Calculations on CSi₃ (R3m, No. 160) with DFT-PBEsol yield a volume per atom of 14.3 Å³ per atom.